Simulation summary

gaseous AuCl3⁻, doublet, anion of: gold trichloride
functional: ωB97X-D3(BJ)
Hirshfeld charge on Au: 0.28 e
lowest Cl Hirshfeld atomic charge: -0.44 e
most positive Hirshfeld charge on a single Cl atom: -0.40 e
integrated spin density on the Au atom (Hirshfeld partitioning): 0.50
minimum Cl atomic spin population (Hirshfeld): 0.09
maximum Hirshfeld spin population on a single Cl atom: 0.33

gaseous AuH⁺, doublet, cation of: gold monohydride
functional: ωB97X-D3(BJ)
Hirshfeld charge on Au: 0.89 e
Hirshfeld charge on H: 0.12 e
integrated spin density on the Au atom (Hirshfeld partitioning): 0.83
integrated spin density on the H atom (Hirshfeld partitioning): 0.17